Compound, Case, Theory, Remark, Result
gallium mononitride, "interstitial tantalum atom (Taᵢ), net spin 1 μB at charge +2 and 0 μB at charge +1, in a metastable form at charge +2", HISS, the same atoms are lower as another defect; such values missed their lab check, "lattice relaxation energy in charge state +2, starting from the relaxed structure of charge state +1 0.85 eV; Huang–Rhys factor in charge state +2, starting from the geometry of charge state +1 42; effective harmonic phonon energy of the q = +2 potential energy curve in the +2/+1 configuration coordinate diagram 18 meV; lattice relaxation energy in charge state +1, starting from the relaxed structure of charge state +2 0.86 eV; Huang–Rhys factor in charge state +1, starting from the geometry of charge state +2 41; effective harmonic phonon energy of the q = +1 potential energy curve in the +2/+1 configuration coordinate diagram 18 meV"
zinc monoxide, "silver–vacancy defect pair (AgZn–VZn), charge -2, spin 1/2, about Cs symmetry, nucleus: O with 2 Zn at 1.89 Å and 1 Ag at 1.97 Å, 1.97 Å from the atom with the most spin", r2SCAN on HSE06 geometries, "the sign means little, as η is near 1", ¹⁷O NQCC 5.59 MHz
amorphous In₂O₃, "O atom (bonded to 3 In; 3.83 Å from the defect) at an O vacancy (charge +2; the missing O was bonded to 4 In; nearest metals In at 2.2 Å, In at 2.6 Å, In at 2.7 Å, In at 2.8 Å and In at 3.6 Å)", r²SCAN, such values missed their lab check; a learned potential made the glass; includes a lasting rearrangement of the glass, ¹⁷O quadrupolar coupling constant C_Q 5.46 MHz; asymmetry parameter of the nuclear quadrupole interaction 0.28
H in a subsurface interstitial site below the Si-terminated (101̄1) face of MoSi₂ in its hexagonal form, "the most weakly bound atom of an adsorbed layer of 9.8 H atoms/nm² (7 per cell), with the others left on the surface, most stable site 2.15 to 4.3 Å deep", BEEF-vdW on rescaled rev-vdW-DF2 geometries, the same calculation in rev-vdW-DF2 missed its lab check on pure metals, ΔE vs. H(ads) 1.35 eV